Computed values

When the Zr–Zr complex (ZrHf–ZrHf) in ferroelectric orthorhombic HfO2 (charge -1, spin 1/2, about C1 symmetry, nucleus: Hf with 7 O at 2.04 to 2.27 Å, 3.52 Å from the atom with the most spin) is calculated with PBEsol on HSE06 geometries (remark: hardly checked against measurements for such a metal; the electron may be partly the host's own; the isotropic part lacks core polarization), the ¹⁷⁷Hf isotropic hyperfine parameter a_iso is 12.1 MHz and the ¹⁷⁷Hf anisotropic hyperfine parameter b (A∥ = a + 2b) is 0.39 MHz. We ran harmonic transition-state theory on r2SCAN+rVV10//rev-vdW-DF2 on the reaction SiH3CH3* → CH3* + SiH3* on Si-terminated IrSi(011) (axes b < a < c) precovered with 8.9 CH3 per nm² (1.57 nm² of surface per periodic cell) (remark: the same calculation in rev-vdW-DF2 missed its lab check on clean surfaces' barriers; the layer rearranges into a lower form than its reference; the layer has a lower arrangement that the search missed; the barrier may be too high, as the path starts above the reactants' lowest state; counts from the reactant's rearranged layer; the top may be too high, as its layer is in a higher form than the reactant's; the barrier may be too low, as DFT didn't follow the whole path) and found that its log10 of the forward rate coefficient in s⁻¹ at 200 °C is -18.1, its log10 of the forward rate coefficient in s⁻¹ at 300 °C is -12.7 and its log10 of the forward rate coefficient in s⁻¹ at 400 °C is -8.9. We ran PBEsol on HSE06 geometries on the Cu–Ge complex (Cu_i–Ge_Si) in alpha-quartz SiO2 (charge +2, spin 1/2, about C1 symmetry, nucleus: Cu with 4 O at 1.88 to 2.24 Å, part of the defect and with the most spin) (remark: not checked against measurements) and found that its nuclear quadrupole coupling constant e²qQ/h of ⁶³Cu is -51.3 MHz. We ran r2SCAN meta-GGA on interstitial O near the interfaces of ZrO2 over SiO2 on Si(001) (0.2 Å into the amorphous SiO2 from interface 3, the second interface of SiO2 with ZrO2, bonded to 1 O + 2 Zr at charge 0, bonded to 2 Zr at charge -2) (remark: one site in one model; one charge is only metastable; the defect moves or rebonds away from this site; not converged with the cell's size; its depth differs with its charge; the same calculation in HSE06 missed its lab check) and found that its E_t − E_v (0/-1), Si is -0.78 eV, its E_t − E_v (0/-2), Si is -1.14 eV and its E_t − E_v (-1/-2), Si is -1.50 eV. When a substrate-free film of 8 cation planes cut parallel to (100) from a halite-type GaN crystal (Fm-3m) (2×2 in-plane cell, uptake of 3 H2O per face per 36 Å²) is calculated with LDA on r2SCAN+rVV10 geometries (remark: not checked against measurements), the ΔE_parent−wz with bulk wurtzite (P63mc) as reference is 872.5 meV per cation. When substrate-free 1L h-BN with one adsorbed Cs atom is calculated with r2SCAN+rVV10 (remark: the electrons may not be bound; not checked against measurements), the E_form (neutral, bcc Cs reference) is 0.52 eV. When an O atom (neighbours Zn at 1.91 Å (which has 4 O), In at 2.07 Å (5 O), In at 2.15 Å (4 O); 3.46 Å from the defect) at an O vacancy (charge 0; the missing O was bonded to 3 In and 1 Zn; nearest metals In at 1.9 Å, In at 2.2 Å, Zn at 2.5 Å, In at 2.6 Å and Ga at 3.2 Å) in amorphous oxide with a metal composition of In:Ga:Zn = 4:1:1 (broadening width 1 eV, energies corrected to reproduce the experimental peak in ZnO) is calculated with LAK with a full core hole on r2SCAN geometries (remark: not checked against measurements; a learned potential made the glass), the O K-edge σ_abs at peak 1 of 3 is 0.94 Mb, the σ_peak (O K-edge, 2nd of 3 peaks) is 0.81 Mb and the σ_peak (O K-edge XAS, peak 3 of 3) is 0.49 Mb. We ran r2SCAN meta-GGA on Si3Ge (P-4m2) with Bi on 3.12% of the Ge sites (3.8×10²⁰ cm⁻³) (ordered alloy, periodic array of neutral dopants, at the undoped r2SCAN lattice, no spin-orbit coupling) (remark: the same calculation in HSE06 missed its lab check; the sampled k-points may miss some valleys) and found that its optical effective mass m*_opt of the dopant-free host with as many extra electrons and a uniform neutralizing background is 0.432 m₀ and its Drude plasma frequency of the pristine host with the same electron concentration and a uniform compensating background is 1.10 eV. We ran RPBE on r2SCAN geometries on La incorporated on the Ta sublattice (LaTa) in Ta4N5 [I4/m, no. 87] (remark: not checked against measurements) and found that its solution energy of La relative to bulk La and bulk Ta is 2.25 eV. We ran r2SCAN+rVV10 on a surface Cu atom (bonded to 8 Cu, and to Ti of the adsorbate; level with the adsorbate-free surface's top heavy atom; one of 3 alike) beside the adsorbed product of the step Ti(NMe2)4 → Ti(NMe2)3* + NMe2* on bare (100)-oriented copper surface (surface coverage 0.99 nm⁻²) (remark: the product may have lower forms) and found that its shortest Cu–Cu bond length is 2.48 Å, its maximum bond distance r_max(Cu–Cu) is 2.57 Å and its Cu–Ti(ads) bond length is 2.71 Å. We ran harmonic transition-state theory on rev-vdW-DF2 on the reaction Si2H6* → SiH3SiH2* + H* on Ru(0001) precovered with 11.8 F per nm² (1.02 nm² cell) (remark: this method missed its lab check on clean surfaces' barriers; the barrier may be too high, as the path starts above the reactants' lowest state; any barrier to entering the layer is left out; an earlier saddle may be higher) and found that its log₁₀ of the reaction probability per gas-surface collision at 300 °C, without blocking by the layer is 0.0. When randomly placed Si atoms on Al sites in Al3Sc [Pm-3m] (12.0 per 100 lattice sites, or 16% of the Al sites) is calculated with r2SCAN on PBEsol geometries, the electronic density of states at the Fermi energy, N(E_F) is 0.33 states/(eV atom).